| formula | symmetry | theory | electron DOS mass m_de [m_0] | N_c at 300 K [per cm³] | energy separation to the next conduction band [eV] | hole mass [m_0] | hole density-of-states effective mass [m_0] | effective density of states in the valence band at 300 K [per cm³] |
|---|---|---|---|---|---|---|---|---|
| RbNa8Ga3P6 | Pnma, No. 62 | r2SCAN | 2.2 | 8.5e+19 | 0.00 | 1.1 | 1.6 | 5e+19 |